First-principles data

MAX-phase Ta₂GaC was studied in r2SCAN, where its ρ(300 K) equals 19.3 uOhm cm.

δ-gallium monoselenide (space group P6₃mc, #186) was studied in r²SCAN+rVV10, where its shear modulus G equals 20 GPa and its Young's modulus equals 49 GPa.